| Formula | Symmetry | Case | Functional | Result |
|---|---|---|---|---|
| Li2CoNiO4 | C2/m | - | DFT-PBEsol | minimum pair distance r_min around Ni sites 1.926 Å |
| Co8RhIr | P3m1 | -1.5% biaxial strain in the (0001) plane | MACE-MPA-0 (machine-learned potential) | volume per atom 12 A^3/atom |
| InNaCs2I6 | P4/mmm | at 1.5 GPa | PBE+D3(BJ) | calculated electronic band gap 0.0 eV |
| MoHfS4 | Pm | - | DFT (LDA) | calculated electronic band gap 0.0 eV |
| ScBN2 | R3m | - | PET-MAD-S 1.6 (machine-learned potential) | formation energy from the elements -0.8 eV atom⁻¹ |
| Co2EuSi2 | I4/mmm | -1% biaxial strain in the (001) plane | DFT-PBE | largest local spin magnetic moment μ_spin 6.404 Bohr magnetons; energy difference ΔE with respect to the unstrained lattice 2.276 meV/atom; mean in-plane stress (negative in compression) -2.404 GPa |
| HfTiN2 | P4/mmm | - | r²SCAN+rVV10 | average DOS within approximately ±0.2 eV of the Fermi level 0.394 states/eV per atom; mean magnitude of the group velocity on the Fermi surface 7.664 10⁵ m/s |
| AlIn2Sb3 | P3m1 | +1% uniaxial strain along [11-20] | PBE0 | calculated Eg^dir 1.692 eV |